DFT results

At the r2SCAN level, EuAl (space group Pmmn) shows an elastic constant C44 of 17.0 GPa, an elastic constant C55 of 27.3 GPa and an elastic constant C66 of 24.8 GPa. According to r2SCAN, tetragonal Cu2RuSc (space group P4/mmm, no. 123) has an elastic constant C11 of 177 GPa, an elastic constant C12 of 144 GPa, an elastic constant C13 of 125 GPa, an elastic constant C33 of 199 GPa, an elastic constant C44 of 97.8 GPa and an elastic constant C66 of 64.0 GPa.